r2SCAN predicts that Ga₅Al₂P₃Sb₄ in R3m, No. 160 (external pressure of 6 GPa) has a volume of 23.2 Å³ per atom.

r2SCAN+SOC predicts that LaYAg₂ in Fm3̄m, No. 225 has a volume of 25.9 Å³ per atom.

sX-LDA gives NiAs-type BaO in P63/mmc (-2% biaxial strain in the (11-20) plane) a volume of 18.8 Å³ per atom.

PBEsol predicts that CaCdSn₂P₄ in I4̄, No. 82 has a volume of 26.8 Å³ per atom.